First-principles data

Task: estimate the DFT-r2SCAN result for Zr₂GaN (zirconium gallium nitride) (space group R3m, rhombohedral).
Answer: interband ε2 (3 eV) 14 and interband ε2 (5 eV) 7.7

Q: What does DFT-r2SCAN give for the V-Cr-Ru compound VCr₂Ru (space group F-43m, cubic)?
A: The interband ε2 (3 eV) is 28 and the interband ε2 (5 eV) is 12.

Q: What does DFT-r2SCAN give for Zr3CSb (space group Cmcm)?
A: The interband ε2 (3 eV) is 11 and the interband ε2 (5 eV) is 10.

Task: estimate the DFT-r2SCAN result for the Sr-Ir-Zn compound SrIrZn (space group Imma, orthorhombic).
Answer: interband ε2 (3 eV) 9.6 and interband ε2 (5 eV) 5.5

Q: What does DFT-r2SCAN give for the Sc-Mg-Pd-Ga compound ScMg₂Pd₂Ga (space group Pmc2₁, orthorhombic)?
A: The interband ε2 (3 eV) is 9.9 and the interband ε2 (5 eV) is 4.8.

Q: What does DFT-r2SCAN give for the Sc-Ni compound ScNi₃ (space group P6₃/mmc, hexagonal)?
A: The interband ε2 (0.5 eV) is 38, the interband ε2 (0.75 eV) is 40, the interband ε2 (1 eV) is 33, the interband ε2 (1.25 eV) is 39, the interband ε2 (1.5 eV) is 39 and the interband ε2 (2 eV) is 30.

Q: What does DFT-r2SCAN give for the Ti-Co-Ni compound Ti₄CoNi (space group P4/mmm, tetragonal)?
A: The interband ε2 (3 eV) is 16 and the interband ε2 (5 eV) is 9.5.

Task: estimate the DFT-r2SCAN result for Sc2MgAu4In (space group R-3m).
Answer: interband ε2 (0.5 eV) 136, interband ε2 (0.75 eV) 53, interband ε2 (1 eV) 31, interband ε2 (1.25 eV) 21, interband ε2 (1.5 eV) 13 and interband ε2 (2 eV) 10

Task: estimate the DFT-r2SCAN result for CaAuP (calcium gold phosphide) (space group P6₃/mmc, hexagonal).
Answer: interband ε2 (3 eV) 13 and interband ε2 (5 eV) 7.5

Q: What does DFT-r2SCAN give for Sc₄AgS₂ (scandium silver sulfide) (space group Cmcm, orthorhombic)?
A: The interband ε2 (0.5 eV) is 49, the interband ε2 (0.75 eV) is 35, the interband ε2 (1 eV) is 31, the interband ε2 (1.25 eV) is 20, the interband ε2 (1.5 eV) is 17 and the interband ε2 (2 eV) is 11.

Q: What does DFT-r2SCAN give for the Ca-La-In compound Ca₅LaIn₆ (space group Cmmm, orthorhombic)?
A: The interband ε2 (0.5 eV) is 55, the interband ε2 (0.75 eV) is 30, the interband ε2 (1 eV) is 22, the interband ε2 (1.25 eV) is 20, the interband ε2 (1.5 eV) is 22 and the interband ε2 (2 eV) is 15.

Task: estimate the DFT-r2SCAN result for CrFe₃B₂ (chromium iron boride) (space group Fmm2, orthorhombic).
Answer: interband ε2 (3 eV) 17 and interband ε2 (5 eV) 9.2

Task: estimate the DFT-r2SCAN result for the Sr-Pd-Al compound SrPd₉Al₂ (space group I4₁/amd, tetragonal).
Answer: interband ε2 (3 eV) 13 and interband ε2 (5 eV) 4.3

Q: What does DFT-r2SCAN give for the Zr-Pd-Pt-Al compound Zr₃PdPt₂Al₃ (space group P-62m, hexagonal)?
A: The interband ε2 (3 eV) is 12 and the interband ε2 (5 eV) is 13.

Q: What does DFT-r2SCAN give for YZr₄N₄ (yttrium zirconium nitride) (space group I4/m, tetragonal)?
A: The interband ε2 (0.5 eV) is 61, the interband ε2 (0.75 eV) is 51, the interband ε2 (1 eV) is 39, the interband ε2 (1.25 eV) is 26, the interband ε2 (1.5 eV) is 21 and the interband ε2 (2 eV) is 18.

Task: estimate the DFT-r2SCAN result for Ta₃RuN (tantalum ruthenium nitride) (space group Cmcm, orthorhombic).
Answer: interband ε2 (0.5 eV) 90, interband ε2 (0.75 eV) 46, interband ε2 (1 eV) 34, interband ε2 (1.25 eV) 33, interband ε2 (1.5 eV) 33 and interband ε2 (2 eV) 26

Q: What does DFT-r2SCAN give for the Y-Sc-Au compound Y₂ScAu (space group Imm2, orthorhombic)?
A: The interband ε2 (0.5 eV) is 71, the interband ε2 (0.75 eV) is 47, the interband ε2 (1 eV) is 30, the interband ε2 (1.25 eV) is 20, the interband ε2 (1.5 eV) is 19 and the interband ε2 (2 eV) is 12.

Task: estimate the DFT-r2SCAN result for HfCoRu₂B (hafnium cobalt ruthenium boride) (space group P4/mmm, tetragonal).
Answer: interband ε2 (3 eV) 23 and interband ε2 (5 eV) 12

Q: What does DFT-r2SCAN give for CaYPd₅As₂ (calcium yttrium palladium arsenide) (space group P4/mmm, tetragonal)?
A: The interband ε2 (0.5 eV) is 64, the interband ε2 (0.75 eV) is 38, the interband ε2 (1 eV) is 37, the interband ε2 (1.25 eV) is 35, the interband ε2 (1.5 eV) is 29 and the interband ε2 (2 eV) is 17.

Task: estimate the DFT-r2SCAN result for the Pt-In-Sn compound Pt₉InSn₂ (space group P4/mmm, tetragonal).
Answer: interband ε2 (0.5 eV) 11, interband ε2 (0.75 eV) 19, interband ε2 (1 eV) 28, interband ε2 (1.25 eV) 33, interband ε2 (1.5 eV) 40 and interband ε2 (2 eV) 45

Task: estimate the r²SCAN+rVV10 result for La4IrPTe2 (space group P2/m).
Answer: interband ε2 (0.5 eV) 22, interband ε2 (0.75 eV) 7.1, interband ε2 (1 eV) 3.1, interband ε2 (1.25 eV) 2.8, interband ε2 (1.5 eV) 2.1 and interband ε2 (2 eV) 4.0

Task: estimate the r²SCAN+rVV10 result for La4SbSeS2 (space group P2/m).
Answer: interband ε2 (0.5 eV) 67, interband ε2 (0.75 eV) 29, interband ε2 (1 eV) 11, interband ε2 (1.25 eV) 5.3, interband ε2 (1.5 eV) 3.3 and interband ε2 (2 eV) 2.9

Q: What does DFT-r2SCAN give for Ca2Pd4BiSb3 (space group P-4m2)?
A: The interband ε2 (3 eV) is 8.9 and the interband ε2 (5 eV) is 7.2.

Task: estimate the DFT-r2SCAN result for the Ca-Ir-Sn compound Ca₂Ir₂Sn (space group C2/c, monoclinic).
Answer: interband ε2 (3 eV) 15 and interband ε2 (5 eV) 5.9